DFT results

With r²SCAN+rVV10, we obtain for the reaction Ga-O + HBr → Ga-Br + H-O of one molecule with one Ga-O bond in InGaZnO$_{4}$ (amorphous) (at one 2 Å bond picked for a low transition state, with the attacked Ga bonded to 5 O, and the leaving O to 2 Ga and 2 In at angles of 93°, 100° and 121° to the bond, in the product) (remark: a learned potential made the glass; other bonds change too; the molecule falls apart with no barrier; the attacked bond doesn't fully break) a distance from the attacked Ga to the leaving O of 2.27 Å, a distance from the attacked Ga to the molecule's Br of 2.90 Å, a distance from the molecule's Br to the transferred H of 2.09 Å and a distance from the leaving O to the transferred H of 0.99 Å.